Computed values

r²SCAN-D4//ωB97X-D3(BJ) predicts that the gas-phase dissociative ionization e⁻ + Ga(dmae) → Ga + dmae⁺ (rearranged) + 2 e⁻ (dmae: 2-dimethylaminoethoxo) (remark: not checked against measurements) has a thermodynamic threshold energy at 0 K of 9.39 eV.

transition-state theory on rev-vdW-DF2 gives a single Al adatom on bare tetragonal W2N(001), of the β-Mo2N type (remark: the same calculation in r2SCAN+rVV10 missed its lab check on barriers; the surface is metastable, as it has a lower form) a single-path hopping rate in the most favorable direction at 25 °C of 0.00043 s⁻¹, a single-path hopping rate in the most favorable direction at 100 °C of 0.78 s⁻¹, a single-path hopping rate in the most favorable direction at 250 °C of 4000 s⁻¹ and a single-path hopping rate in the most favorable direction at 400 °C of 460000 s⁻¹.